Simulation summary

With GGA-PBEsol, we obtain for AuCs4I2Cl in P-1, No. 2 (on the lattice of Rb4AuI2Cl) (remark: doubtful) an effective mass of electrons of 0.59 m0.
With SCAN+rVV10, we obtain for ZrS3 in P21/m, No. 11 (-2.25% uniaxial strain along [001]) an effective mass of electrons of 0.78 m0.
With rev-vdW-DF2, we obtain for tetradymite-type Bi2Se2Te an effective mass of electrons of 0.12 m0.
Calculations on NbI5 in P-1, No. 2 (at 2 GPa) with LDA yield an effective mass of electrons of 1.22 m0.
With GFN1-xTB (tight binding), we obtain for TiSSe in I212121, No. 24 (remark: doubtful: it relaxed to a cell whose proportions differ from the given one's by over 8%) an effective mass of electrons of 2.89 m0.
Calculations on 1T-PtS2 (+3% biaxial strain in the (10-10) plane, other dimensions held) with LMBJ yield an effective mass of electrons of 0.43 m0.
Calculations on C12H24N2S2 in P-1 with rVV10 yield an effective mass of electrons of 3.44 m0.
Calculations on AlSc4YN6 in P3m1, No. 156 with rMS-RPBEl yield an effective mass of electrons of 0.25 m0.
Calculations on PtHfO4 in I41md, No. 109 with TM yield an effective mass of electrons of 0.92 m0.
Calculations on Al2In3BP6 in P3m1, No. 156 with HSE yield an effective mass of electrons of 0.18 m0.
With vdW-DF2, we obtain for C16H4Br4N4 in P-1, No. 2 (+1.2% biaxial strain in the (100) plane) an effective mass of electrons of 3.37 m0.
With rev-vdW-DF2, we obtain for KLiSn4Cl10 in I422 an effective mass of electrons of 0.59 m0.
Calculations on Pb2Bi2O7 in Fd-3m, No. 227 with GGA-PBEsol yield an effective mass of electrons of 2.42 m0.
Calculations on C6H14N4O6 in P21/c, No. 14 (+1.5% biaxial strain in the (100) plane) with SG4 (remark: doubtful) yield an effective mass of electrons of 8.08 m0.
With GGA-PBEsol, we obtain for TlCs2Br3 in Immm, No. 71 (remark: doubtful) an effective mass of electrons of 0.64 m0.
Calculations on Ca2GeO4 in Ama2, No. 40 with GGA-PBEsol yield an effective mass of electrons of 0.42 m0.